Calculated properties

According to transition-state theory with Eckart tunneling on PW6B95-D3(BJ)//ωB97X-D3(BJ), the gas-phase protolysis RuCp2 + HBr → RuCpBr + CpH (remark: the same calculation in ωB97M-V missed its lab check on rates) has a log₁₀ of the rate coefficient in cm³ molecule⁻¹ s⁻¹ at 100 °C in the high-pressure limit of -30.9, a log₁₀ of the rate coefficient in cm³ molecule⁻¹ s⁻¹ at 200 °C in the high-pressure limit of -26.8, a log₁₀ of the rate coefficient in cm³ molecule⁻¹ s⁻¹ at 300 °C in the high-pressure limit of -24.3 and a log₁₀ of the rate coefficient in cm³ molecule⁻¹ s⁻¹ at 400 °C in the high-pressure limit of -22.5.

According to transition-state theory with Eckart tunneling on ωB97M-V//ωB97X-D3(BJ), the gas-phase reaction Hf(CH3)2Cp2 + cyclo[OSiH2OSiH2OSiH2OSiH2] → Hf(OSiH2OSiH2OSiH2OSiH2(cyclo[CHCHCHCHCH]))(CH3)2Cp (second reactant: a molecular model of a siloxane ring of four Si; surface modeled: silica) (remark: not checked against measurements; another of the model's groups binds in the highest saddle, which may lie too low) has a log₁₀ of the rate coefficient in cm³ molecule⁻¹ s⁻¹ at 100 °C in the high-pressure limit of -39.3, a log₁₀ of the rate coefficient in cm³ molecule⁻¹ s⁻¹ at 200 °C in the high-pressure limit of -34.6, a log₁₀ of the rate coefficient in cm³ molecule⁻¹ s⁻¹ at 300 °C in the high-pressure limit of -31.5 and a log₁₀ of the rate coefficient in cm³ molecule⁻¹ s⁻¹ at 400 °C in the high-pressure limit of -29.2.

At the transition-state theory with Eckart tunneling on PW6B95-D3(BJ)//ωB97X-D3(BJ) level, the gas-phase ligand exchange Cu(hfac)(cod) + AlH3 → CuH(cod) + AlH2(hfac) (cod: 1,5-cyclooctadiene, hfac: hexafluoroacetylacetonate) (remark: not checked against measurements; in ωB97M-V at 300 °C it's limited by collisions, so only an upper bound; overstated, as the saddle lies below the reactants) shows a log₁₀ of the rate coefficient in cm³ molecule⁻¹ s⁻¹ at 100 °C in the high-pressure limit of -9.4, a log₁₀ of the rate coefficient in cm³ molecule⁻¹ s⁻¹ at 200 °C in the high-pressure limit of -9.3, a log₁₀ of the rate coefficient in cm³ molecule⁻¹ s⁻¹ at 300 °C in the high-pressure limit of -9.3 and a log₁₀ of the rate coefficient in cm³ molecule⁻¹ s⁻¹ at 400 °C in the high-pressure limit of -9.3.

According to transition-state theory with Eckart tunneling on PW6B95-D3(BJ)//ωB97X-D3(BJ), the gas-phase abstraction Rh(Me-amd)(CO)2 + Cl → Rh(CH3NC(CH3)NCH2)(CO)2 + HCl (Me-amd: N,N'-dimethylacetamidinate) (remark: not checked against measurements; in ωB97M-V at 300 °C it's limited by collisions, so only an upper bound; overstated, as the saddle lies below the reactants) has a log₁₀ of the rate coefficient in cm³ molecule⁻¹ s⁻¹ at 100 °C in the high-pressure limit of -9.4, a log₁₀ of the rate coefficient in cm³ molecule⁻¹ s⁻¹ at 200 °C in the high-pressure limit of -9.3, a log₁₀ of the rate coefficient in cm³ molecule⁻¹ s⁻¹ at 300 °C in the high-pressure limit of -9.3 and a log₁₀ of the rate coefficient in cm³ molecule⁻¹ s⁻¹ at 400 °C in the high-pressure limit of -9.3.